CdTe (F-43m) at a substitutional In doping level of 9.0×10²⁰ cm⁻³ (Cd-site dopant fraction x = 6.25%), periodic impurity array (q = 0), undoped r2SCAN+rVV10 latt. params., w/o SOC; r²SCAN (remark: not checked against measurements; its carriers are neither clearly free nor bound); indium character of the conduction band edge 14 %; spin splitting at the bottom of the conduction band (E_minority − E_majority) 0.112 eV